Formula	Method	Equilibrium interface separation deq [angstrom]
Au(001)–CuAlO2(01−12) (delafossite type) interface	r2SCAN+rVV10	2.25
W(110)–ZrO2(001) (tetragonal zirconia structure) interface	r2SCAN+rVV10	1.57